First-principles data

Al2 Ca2 Cd1 Ga2 Zn3 in C2 | LDA (remark: doubtful: it includes the strain energy of another functional's geometry) | formation energy referenced to the Imm2 phases of CaZn2GaAl and CaCd2GaAl: 16.09 meV atom⁻¹
Al1 Ca1 Cd1 Ga1 Zn1 in C2 | LDA (remark: doubtful: it includes the strain energy of another functional's geometry) | formation energy referenced to the Imm2 phases of CaZn2GaAl and CaCd2GaAl: 22.11 meV atom⁻¹